crystal, symmetry, system, method, remark, result
Zn2PCl, P3m1, "biaxial ε∥ = +3%, (0001) plane", PBE+D3(BJ), -, volume per atom 23.1 Å³ per atom
TaAsO, C2/m, -, GGA-PBEsol, -, mean density of states in a window of roughly ±0.4 eV centred on EF 0.293 states/eV per atom
LaAu2, P6/mmm, -, GGA-PBEsol, without LO-TO splitting, highest Γ-point phonon frequency 137 1/cm
NaCa3V4O12, R-3, -, PBE+U, -, E_form -2.77 eV per atom
Ge2ZrTiO6, Amm2, -, r²SCAN, -, volume per atom 13.3 Å³ per atom
PbCdS2, Cm, -, DFT-LDA, -, mean density of states in a window of roughly ±0.2 eV centred on EF 0.081 states/eV per atom
InB3N3Sb, Pmm2, -, PBE+D3(BJ), -, E_form -0.12 eV per atom
Au2PbP2, Cmcm, -, LAK, -, mean density of states in a window of roughly ±0.2 eV centred on EF 0.322 states/eV per atom
ordered In0.75Ga0.25P, P-43m, -, PET-OMAD-S (machine-learned potential), -, wavenumber of the lowest-lying optical phonon at the Brillouin zone centre (negative if imaginary) 64.07 1/cm
ordered Zr0.5Ti0.5Se2, -, sheet, DFT-LDA, doubtful, mean density of states in a window of roughly ±0.2 eV centred on EF 0.186 states/eV per atom
CsRbBr2, P4/mmm, -, AM05, -, volume per atom 38.6 Å³ per atom
ScZnInO4, R3m, -, GGA-PBEsol, -, volume per atom 12.5 Å³ per atom
Nb2MoSi6, C222, -, GGA-PBEsol, -, mean density of states in a window of roughly ±0.2 eV centred on EF 0.338 states/eV per atom
ordered PbSe0.5Te0.5, R-3m, "biaxial ε∥ = +1%, (0001) plane", GGA-PBE, -, E_strain 1.183 meV per atom; average in-plane stress (tensile positive) 0.619 GPa
HfZrCN, R3m, "biaxial ε∥ = +3%, (0001) plane", SevenNet-l3i5 (machine-learned potential), -, volume per atom 12.9 Å³ per atom
NbTiO4, P4/mmm, +1.6% uniaxial strain along [001], DFT-LDA, -, mean density of states in a window of roughly ±0.2 eV centred on EF 0.717 states/eV per atom; spin polarization near the Fermi level 68.88 %; largest local spin magnetic moment μ_spin 0.440 μ_B